* BaAl(BO3)F2 (P-62c), O on F's site: HSE06 transition level above valence band (+1/0) 1.80 eV, transition level below conduction band (+1/0) 6.50 eV, transition level above valence band (0/-1) 2.89 eV, transition level below conduction band (0/-1) 5.41 eV
* Ca5P8 (C2/m), P vacancy, site 4i at 0.45 0 0.34: r2SCAN with HSE06 band edges transition level above valence band (+1/0) 1.85 eV, transition level below conduction band (+1/0) 0.03 eV
* InGaN2 (I-42d), interstitial H: r2SCAN with HSE06 band edges transition level above valence band (+1/0) 1.49 eV, transition level below conduction band (+1/0) 0.01 eV
* C9H5N3 (#14), O-for-N substitution, crystallographic site 4e, x/a = 0.27, y/b = 0.08, z/c = 0.11: HSE06 (remark: further charges may be stable) transition level above valence band (+1/0) 1.29 eV, transition level below conduction band (+1/0) 1.84 eV
* LaY3O6 (#5), antisite La on the Y sublattice, on the 4c site with fractional coordinates (0.24, 0.28, 0.74): DD-RSH-CAM transition level above valence band (0/-1) 5.86 eV, transition level below conduction band (0/-1) 0.69 eV
* Sr2ZnP2 (#72), Zn-site vacancy: r2SCAN+rVV10 with HSE06 band edges transition level above valence band (0/-1) 0.02 eV, transition level below conduction band (0/-1) 1.38 eV, transition level above valence band (-1/-2) 0.10 eV, transition level below conduction band (-1/-2) 1.30 eV
* baddeleyite-type HfO2, complex of a Ca-for-Hf substitution and a Sn-for-Hf substitution: PBE0 (remark: some electrons of Ca_Hf–Sn_Hf(-4) may be the host's own) transition level above valence band (-2/-4) 5.32 eV
* cubic antiperovskite Ca3GeO (#221), antisite O on the Ge sublattice: r2SCAN with HSE06 band edges (remark: further charges may be stable) transition level above valence band (+1/0) 0.23 eV, transition level below conduction band (+1/0) 0.25 eV
* wurtzite ZnSe (#186), Li-for-Zn substitution: r2SCAN with HSE06 band edges transition level above valence band (0/-1) 0.11 eV, transition level below conduction band (0/-1) 2.35 eV [measured: ZnSe (F-43m): defect level above the valence band 114 meV (for Li, acceptor)]
* Bi2W2O9 (#60), O self-interstitial: HSE06 (remark: further charges may be stable) transition level above valence band (+2/+1) 0.64 eV, transition level below conduction band (+2/+1) 2.93 eV, transition level above valence band (+1/0) 1.16 eV, transition level below conduction band (+1/0) 2.41 eV, transition level above valence band (0/-2) 2.17 eV, transition level below conduction band (0/-2) 1.39 eV
* NaCl-type CdS, F-for-S substitution: r2SCAN with HSE06 band edges transition level above valence band (+1/0) 1.23 eV, transition level below conduction band (+1/0) 0.00 eV [measured: CdS (P63mc): defect level below the conduction band 35 meV (for F, donor, anion site), defect level below the conduction band 35.1 meV (for F, donor, S site)]
* tetragonal double perovskite Sr2GaSbO6, N-for-O substitution, crystallographic site 4e, x/a = 0, y/b = 0, z/c = 0.25: DD-RSH-CAM transition level above valence band (+1/0) 2.33 eV, transition level below conduction band (+1/0) 2.29 eV, transition level above valence band (0/-1) 3.28 eV, transition level below conduction band (0/-1) 1.33 eV
* Ca5Ga6O14 (#36), Ga self-interstitial: HSE06 transition level above valence band (+3/+1) 3.04 eV, transition level below conduction band (+3/+1) 1.87 eV
* orthorhombic Zr2WO4(PO4)2, N-for-O substitution, on the 8d position, fractional coordinates 0.07, 0.35, 0.87: HSE06 transition level above valence band (+2/+1) 0.98 eV, transition level below conduction band (+2/+1) 4.30 eV, transition level above valence band (+1/0) 1.27 eV, transition level below conduction band (+1/0) 4.01 eV, transition level above valence band (0/-1) 2.00 eV, transition level below conduction band (0/-1) 3.28 eV
* Cu2BeSiS4 (#121), S-site vacancy: HSE06 transition level above valence band (0/-1) 1.81 eV, transition level below conduction band (0/-1) 0.90 eV, transition level above valence band (-1/-2) 2.04 eV, transition level below conduction band (-1/-2) 0.67 eV
* K4ZnAs2 (R-3m), Li on Zn's site: r2SCAN+rVV10 with HSE06 band edges (remark: further charges may be stable) transition level above valence band (0/-1) 1.01 eV, transition level below conduction band (0/-1) 0.42 eV
* SnF4 (#139), F-site vacancy, crystallographic site 4e, x/a = 0, y/b = 0, z/c = 0.25: HSE06 transition level above valence band (+1/0) 4.43 eV, transition level below conduction band (+1/0) 1.24 eV, transition level above valence band (0/-1) 4.58 eV, transition level below conduction band (0/-1) 1.09 eV
* HfZrO4 (#4), Hf self-interstitial: HSE06 (remark: further charges may be stable) transition level above valence band (+1/0) 4.31 eV, transition level below conduction band (+1/0) 1.43 eV
* antiperovskite Ca3BiN (Pm-3m), O on Bi's site: r2SCAN with HSE06 band edges transition level above valence band (+1/0) 0.57 eV, transition level below conduction band (+1/0) 0.48 eV
* Ge5Si11 (#1), Ga-for-Ge substitution, site 1a: 0.49 0.43 0.69: HSE06 transition level above valence band (0/-1) 0.03 eV, transition level below conduction band (0/-1) 1.05 eV
* Dy2OS2 (Pnma), interstitial O: DD-RSH-CAM (remark: further charges may be stable; 4f levels left out) transition level above valence band (0/-2) 2.60 eV, transition level below conduction band (0/-2) 1.00 eV
* NaLiB2N2H10 (#2), P-for-N substitution, 2i position, fractional coordinates 0.11, 0.76, 0.14: DD-RSH-CAM transition level above valence band (+2/0) 3.34 eV, transition level below conduction band (+2/0) 4.84 eV
* Mg2B2O5 (#2), Si-for-B substitution, 2i position, fractional coordinates 0.2, 0.68, 0.36: DD-RSH-CAM transition level above valence band (+1/-1) 6.48 eV, transition level below conduction band (+1/-1) 3.23 eV
* Ag2CdSnSeS3 (#8), interstitial H: r2SCAN+rVV10 with HSE06 band edges transition level above valence band (+1/0) 1.11 eV, transition level below conduction band (+1/0) 0.02 eV